Computed values

1. alpha-InCl (space group P213): vdW-DF3-opt2 lattice parameter a 12.242 Å [observed: a = 12.37 Å (cubic)]